DFT results

At the vdW-DF-cx level, BaS2Sn [P2_1/m] shows a formation energy of -1.33 eV per atom. At the r2SCAN+rVV10 level, S3SrTeZr2 [I4/mmm] shows a formation energy of -1.87 eV per atom.